r2SCAN meta-GGA predicts that an O atom (neighbours In at 2.06 Å (which has 5 O), In at 2.14 Å (5 O), In at 2.19 Å (6 O); 3.16 Å from the defect) at an O vacancy (charge 0; the missing O was bonded to 3 In and 1 Zn; nearest metals In at 2.0 Å, In at 2.4 Å, Zn at 2.6 Å, In at 2.8 Å and Zn at 3.4 Å) in amorphous InZnO_x (In/Zn = 1/1) (remark: such values missed their lab check; a learned potential made the glass) has a ¹⁷O NMR quadrupolar coupling parameter C_Q of 2.99 MHz and an electric field gradient asymmetry parameter of 0.34.